Computed values

When a Zn atom (bonded to 4 O; 2.94 Å from the defect) at an O vacancy holding one H (charge -1; as H on metal; the missing O was bonded to 1 In and 2 Ga; nearest metals Ga at 1.6 Å, Ga at 1.8 Å, In at 2.3 Å, Zn at 3.2 Å and Zn at 3.2 Å) in low-density amorphous InGaZnO4 (4.75 g/cm³) is calculated with HSE06 on r²SCAN geometries (remark: such values missed their lab check; a learned potential made the glass; metals trap two of the electrons, and in HSE06 such forms are almost never as stable as charge +1; the sign means little, as η is near 1), the ⁶⁷Zn quadrupole coupling C_Q (eQV_zz/h) is -27.6 MHz.